Computed values

rev-vdW-DF2 run on OH-terminated α-cristobalite SiO2(101) with 4.9 single Si-OH groups per nm², band of the bend of OH bonded to Si (mixed with the antisymmetric Al-O stretch of OH bonded to Al; the lower in wavenumber of 2 such; one mode per cell) at the reacting site before the step Al-O-H* + Hf(NMe2)4 → Al-O-Hf(NMe2)3* + HNMe2 (earlier: AlMe3 monomer binds at O-H and loses Me as CH4, then H2O replaces the grafted group's Me with OH, releasing CH4 (twice)), cell covering 1.6 square nanometres (remark: such values missed their lab check in r2SCAN+rVV10; less sure, as it couples to atoms that were held) finished: harmonic vibrational wavenumber ν̃ = 818 cm-1
r²SCAN+rVV10 run on individual Mn adatom on Ru(0001) at +3% (tensile) in-plane biaxial strain (remark: the program warned about an electronic state) finished: shortest adatom–Ru bond length at the saddle point of the hop with the lowest activation energy = 2.49 angstrom, adatom height at the transition state of the easiest hop, relative to the clean surface's outermost atom = 1.97 angstrom, q_Bader(TS), lowest-barrier hop = 0.57 e, unsigned Hirshfeld spin moment of the adatom in the transition state for the easiest hop = 4.56 μ_B
PBEsol on HSE06 geometries run on monoclinic zirconia (P2_1/c), complex of nitrogen at the oxygen position and yttrium at the zirconium position, charge +1, spin 1/2, on the O site with 3 Zr at a mean 2.09 Å, about C1 symmetry, nucleus: O with 1 N at 1.38 Å and 3 Zr at 2.29 to 2.32 Å, 1.38 Å from the atom with the most spin finished: ¹⁷O hyperfine coupling (Axx + Ayy + Azz)/3 = -6.18 MHz, anisotropic part b of the ¹⁷O hyperfine interaction (A∥ = a_iso + 2b) = -24.3 MHz, quadrupolar coupling constant χ of oxygen-17 = -10.6 MHz, Voronoi atomic spin population ρ = 0.142 electrons
r²SCAN ΔSCF run on germanium, complex of substitutional arsenic and substitutional tin, at the measured lattice, charge +1, atom: As with 3 Ge at 2.48 Å and 1 Sn at 2.63 Å, part of the defect (remark: such values missed their lab check; one k-point can split like atoms by about 0.3 eV) finished: As 3d core-level binding energy shift relative to substitutional As on the Ge site in charge state +1 = -0.11 eV, As 3d initial-state CLS vs. As_Ge (q = +1) = -0.13 eV, final-state contribution to the As 3d core-level shift relative to As on the Ge site in charge state +1 = 0.02 eV
HSE06 hybrid DFT run on near-interface C dangling bond (3 × Si back bonds) with SH added, SiO2 on polar 4H-SiC faces, depth 1.0 Å in the 4H-SiC, SiO2 on C-face (000-1), interface 2 (remark: one site in one model; its depth differs with its charge) finished: total spin moment in charge state 0 = 0.00 μ_B
HSE06 ΔSCF on r²SCAN geometries run on monoclinic hafnium oxide (P2_1/c), complex of lutetium at the hafnium position and a fluorine interstitial defect, charge -2, atom: Lu with 7 O at 2.17 to 2.41 Å and 1 F at 2.44 Å, part of the defect (remark: such values missed their lab check, which had only other elements) finished: Lu 4d core-level binding energy shift relative to substitutional Lu on the Hf site in charge state -1 = 0.11 eV
PBEsol on HSE06 geometries run on alpha-alumina (R-3c), tantalum at the aluminum position, charge +1, spin 1/2, about C1 symmetry, nucleus: O with 3 Al at 1.86 to 2.04 Å and 1 Ta at 2.09 Å, 2.09 Å from the atom with the most spin finished: ¹⁷O hyperfine coupling (Axx + Ayy + Azz)/3 = -4.05 MHz, anisotropic part b of the ¹⁷O hyperfine interaction (A∥ = a_iso + 2b) = -5.00 MHz, quadrupolar coupling constant χ of oxygen-17 = 2.63 MHz, Voronoi atomic spin population ρ = 0.048 electrons
r2SCAN meta-GGA run on amorphous In-Ga-Zn oxide (In:Ga:Zn = 3:2:1), O atom (bonded to 2 In and 2 Zn; 2.53 Å from the defect) at an O vacancy holding one H (charge -1; as H on metal; the missing O was bonded to 1 In, 1 Ga and 2 Zn; nearest metals Ga at 1.8 Å, Zn at 1.8 Å, In at 2.4 Å, Zn at 2.4 Å and Ga at 2.6 Å) (remark: such values missed their lab check; a learned potential made the glass; it may ionize in a larger cell; metals trap two of the electrons, and in HSE06 such forms are almost never as stable as charge +1) finished: C_Q(¹⁷O) = 2.24 MHz, η (EFG) = 0.79